According to PET-OMat-S (machine-learned potential), CoCu [R-3m] has a C44 of 55.64 GPa, a Poisson's ratio (Voigt–Reuss–Hill average) of 0.317, a longitudinal sound velocity vl (polycrystalline) of 5.353 km s⁻¹, a polycrystalline transverse sound velocity of 2.768 km s⁻¹ and a ΘD (elastic) of 411.0 K.
At the HSE06 level, Y2Ni4Ga3Si [P-4m2] shows a near-Fermi-level density of states (DOS, window half-width ≈ 0.4 eV) of 0.459 states/eV per atom.